DFT results

DFT (r2SCAN) run on TiSi2 in Fddd, free-standing (111) nanofilm (thickness 1.24 nm), a the shortest and c the longest lattice parameter, 20-atomic-layer film, Si-terminated top and bottom by a cut 0.28 Å above the next Si layer, F coverage of 4.4 atoms/nm² as an ordered layer on the top face finished: F height above the topmost atom of the film = 1.56 Å, shortest F–Si adsorbate–substrate distance = 1.61 Å